Simulation summary

polar orthorhombic (Pca21) HfO2 with Sc on 6.25% of the cation sites and Mo on 3.12% of the cation sites, fully relaxed Hf29Sc2MoO64 supercell, one special quasi-random structure; r2SCAN+rVV10; effective CN of O 3.4; mean O bond length 2.119 Å
HfO2 (space group Pca21), Y on Hf's site next to Y on Hf's site, charge -1, spin 1/2, about C1 symmetry, nucleus: O with 3 Hf at 2.05 to 2.28 Å, 2.37 Å from the atom with the most spin; hybrid DFT (HSE06) (remark: this charge is never the stable one; the electron may be partly the host's own); isotropic part of the ¹⁷O hyperfine tensor -36.8 MHz; electron–nuclear dipolar coupling constant T for ¹⁷O (A∥ = A_iso + 2T) -41.7 MHz; eQV_zz/h at the ¹⁷O nucleus -4.06 MHz; asymmetry of the EFG tensor 0.52; Voronoi atomic spin population ρ 0.251 electrons; s-orbital spin population in the atom's PAW sphere 0.006 electrons